First-principles data

orthorhombic Cu₄ZnCaO₆ (Pmm2) was studied in PBE, where its mean nearest-neighbour (NN) distance of zinc for a coordination number of 6 equals 2.212 Å.